{"compound": "fourth transition state in the aqueous cleavage of the Ge-N bond of GeF3-NH2 (a cluster model of the oxidised surface of a nitride of Ge) by HF2⁻", "system": "3 further explicit waters, etchant at 1 mol/L, associative path; at this point: Ge-F forms and H transfer", "method": "ωB97M-V/SMD//B3LYP-D4", "Wiberg bond order (WBO) of the germanium–nitrogen bond to the leaving group": 0.51, "q_IAO(central Ge) [e]": 1.84, "IAO atomic charge on the departing N atom [e]": -0.75, "Wiberg bond order of the Ge–F bond being formed": 0.07}